Calculated properties

Crystal & Space group & System & Method & Remark & Result \\
\hline
In2Ge (indium germanide) & Fm-3m & (110) surface plane, 9.5 Å film & PET-OMAD-S (machine-learned potential) & - & surface energy σ 0.38 J/m^2 \\
AlBNP & P3m1 & - & WC & - & theoretical smallest direct gap 1.302 eV \\
CuGa2AsSe2 & Cmc21 & (010) surface, 10.3 Å film & HSE06 & - & CBM depth below vacuum 3.77 eV \\
GeAl2O4 & Ama2 & neutral Ge self-interstitial, 42-atom cell, from the pure elements & SOGGA & doubtful: it includes the strain energy of another functional's geometry & formation energy E_f 3.43 eV \\
Nb3Si2 & P4/mbm & Fe substituting for Nb (4-fold site), 8.33% Fe & PBEsol+DMFT & - & largest persistent d-electron local moment in the paramagnet 1.903 μ_B; max. instantaneous d moment 2.388 μ_B \\
CoCl3 (cobalt chloride) & P-31m & 2D sheet, 3 layers & HISS & - & CBM depth below vacuum 4.84 eV \\
VWAs8 (vanadium tungsten arsenide) & C2 & - & r²SCAN & - & DOS near EF (about ±0.4 eV) 0.319 states/eV per atom; mixing energy relative to WAs4 and VAs4 in the C2/c structure -5.516 meV atom⁻¹ \\
MoRuNi & P21/m & (010) surface, 6.3 Å film & PET-OMat-S (machine-learned potential) & - & surface energy σ 2.40 J/m^2 \\
Bi3InSe6 (bismuth indium selenide) & P2_1/m & (010) surface plane, 4.1 Å film & r²SCAN & - & CBM depth below vacuum 4.34 eV \\
intermetallic BaMgAgGa(11-20) slab & R3m & 4.7 Å film & PET-OMat-S (machine-learned potential) & - & surface energy σ 0.51 J/m^2 \\
Ir2AuTe4 (iridium gold telluride) & Fd-3m & neutral Ir vacancy, 56-atom cell & GAM & - & DOS near EF (about ±0.4 eV) 0.475 states/eV per atom \\
MgFeF4 (magnesium iron fluoride) & C2/c & Cl substitutional on F (next to 1 Fe and 2 Mg), 1 in 16 & r2SCAN+rVV10 & - & total spin moment ms of the cell 16 μ_B; largest atomic spin magnetic moment 3.719 μ_B \\
ZnMn3O7 (zinc manganese oxide) & R-3 & neutral Mn self-interstitial, 44-atom cell & PBEsol & not the ground state & total spin moment ms of the cell 39 μ_B; largest atomic spin magnetic moment 3.970 μ_B \\
intermetallic W4Ru3Ir & Fmm2 & - & PET-OMAD-S (machine-learned potential) & - & formation energy per atom -0.05 eV per atom \\
rhombohedral Sb & R-3m & - & LDA & doubtful: the k-mesh, or the interpolation on it, may be too coarse & DOS near EF (about ±0.4 eV) 0.154 states/eV per atom \\
MgCdSSe & Cm & Na substitutional on Mg (next to 1 S and 3 Se), 1 in 8 & r²SCAN & - & substitution energy 2.30 eV \\